Formula & Space group & Functional & Formation energy [eV per atom] \\
\hline
ordered Sc$_{0.4}$Ga$_{0.4}$Al$_{0.2}$N & I$\bar{4}$m2, #119 & PET-OMAD-S (machine-learned potential) & -1.2 \\
ordered Ga$_{0.8}$Al$_{0.2}$P$_{0.2}$As$_{0.8}$ & R3m, #160 & PBE & -0.4 \\
C1 N1 Ta1 Ti1 & R3m, #160 & PET-OMat-S (machine-learned potential) & -1.1 \\
Li2 Nb1 O6 Sb1 & R$\bar{3}$, #148 & PBE & -2.1 \\